Within PBEsol, a neutral Sb_Ga center (site 1 of 3) in Ga₃Al₂As₄Sb [Cm] (30-atom cell) is found to have a net spin magnetization integrated over the cell of 0.001 Bohr magnetons and a largest local spin magnetic moment μ_spin of 0.000 Bohr magnetons.